Computed values

MgSiAs2 (No. 166) by r²SCAN (remark: doubtful: it includes the strain energy of another functional's geometry) → E_form -0.15 eV per atom
Tb2FeB2 (No. 36) by PBE → E_form -0.13 eV per atom